Compound & Symmetry & System & Theory & Remark & Result \\
\hline
process H$_2$O$_2$ + Zn(OH)(SeH)(H$_2$O)$_2$ → H$_2$O + Zn(OH)(OSeH)(H$_2$O)$_2$ in the aqueous phase & - & undissociated species, c = 1 mol/L, pure H2O as implicit solvent only & LC-ωPBE-D3(BJ)/SMD//B3LYP-D4 & checked against only a few measurements & Gibbs free energy of reaction at 25 °C -150.1 kJ/mol \\
elementary step HCOOH* → HCOO* + H* on PF$_3$-covered Ru(0001) with 2.9 preadsorbed PF$_3$ per nm² & - & in-plane cell area 1.02 nm² & r2SCAN+rVV10//rev-vdW-DF2 & not checked against measurements & Δ$_r$E for separately adsorbed species -1.13 eV \\
otherwise adsorbate-free InSb(110) surface & - & reaction H* + H* → H2(g) (recombinative desorption) at two bonded surface atoms (In-H and Sb-H), A = 1.80 nm² per surface cell & r2SCAN+rVV10 & not checked against measurements & ΔE$_{rxn}$ (separated products) -0.32 eV; surface reaction energy excluding product desorption -0.39 eV; energy required to desorb the gaseous product 0.07 eV \\
hexagonal La$_2$O$_3$ & No. 164 & oxygen interstitial ($\mathrm{O_{i}}$), M$_{tot}$ = 1 μ_B at q = +1, M$_{tot}$ = 0 μ_B at q = 0 & DFT-HSE06 & one charge is never the lowest (negative U); the host itself traps this carrier about as well & (1+/0) donor level above the valence band 0.52 eV; (1+/0) donor level below the conduction band 4.72 eV \\